Calculated properties

Q: What does GGA-PBE give for AuCu3-type Bi3La(111) (t_film = 5.8 Å)?
A: The E_surf is 0.44 J/m².

Q: What does GGA-PBEsol give for rhombohedral ordered ZnSe0.5Te0.5(11-20) (space group R3m) (t_film = 6.2 Å)?
A: The E_surf is 0.36 J/m².

Q: What does SCAN give for a (100)-oriented surface of orthorhombic gallium(III) sulfide (Ga2S3) (space group Imm2) (t_film = 9.1 Å) (remark: doubtful: it includes the strain energy of another functional's geometry)?
A: The E_surf is 0.48 J/m².

Task: estimate the GGA-PBE result for the (100) surface of LaSi2TaO8 (space group I-4m2) (3.4 Å film) (remark: doubtful: it includes the strain energy of another functional's geometry).
Answer: E_surf 0.75 J/m²

Task: estimate the PET-OMAD-S (machine-learned potential) result for the (010) surface of NbMo (space group Cmmm) (9.1 Å film).
Answer: E_surf 2.55 J/m²

Task: estimate the PET-OMat-S (machine-learned potential) result for hexagonal Ru3Fe(0001) (space group P63/mmc) (t_film = 4.2 Å).
Answer: E_surf 2.25 J/m²

Task: estimate the GGA-PBE result for C16 NiZr2(101) (t_film = 6.1 Å).
Answer: E_surf 1.73 J/m²

Q: What does GGA-PBEsol give for bcc niobium(110) (t_film = 9.3 Å)?
A: The E_surf is 2.32 J/m².
Experimentally, Nb (Im-3m) has a mean surface energy of 2.1 J/m² (high temperature, printed temperature unit doubtful).

Task: estimate the GGA-PBEsol result for rutile titanium dioxide(110) (t_film = 9.7 Å) (remark: doubtful: it includes the strain energy of another functional's geometry).
Answer: E_surf 0.96 J/m²
In experiments on TiO2 (rutile, P42/mnm), the mean surface energy is 2.2 J/m² (calorimetry).

Q: What does GGA-PBE give for orthorhombic Zr2HfCN2(001) (space group Immm) (t_film = 14.7 Å)?
A: The E_surf is 2.26 J/m².

Q: What does LDA give for MoSi2-type AlAu2(110) (t_film = 9.4 Å)?
A: The E_surf is 0.97 J/m².

Task: estimate the CHGNet 0.3.0 (machine-learned potential) result for rosiaite-type lead metaantimonate(11-20) (t_film = 10.8 Å).
Answer: E_surf 0.74 J/m²

Q: What does AM05 give for the (10-10) surface of wurtzite AlP (space group P63mc) (6.7 Å film) (remark: doubtful: it includes the strain energy of another functional's geometry)?
A: The E_surf is 0.77 J/m².

Q: What does CHGNet 0.3.0 (machine-learned potential) give for rhombohedral ordered AlP0.4As0.6(11-20) (space group R3m) (t_film = 8.0 Å)?
A: The E_surf is 0.46 J/m².

Q: What does PW91 give for CrB-type YGe(010) (t_film = 16.1 Å) (remark: doubtful: it includes the strain energy of another functional's geometry)?
A: The E_surf is 0.95 J/m².

Task: estimate the GGA-PBEsol result for the (100) surface of FeNiB2 (space group Pmn21) (7.7 Å film) (remark: doubtful).
Answer: E_surf 3.39 J/m²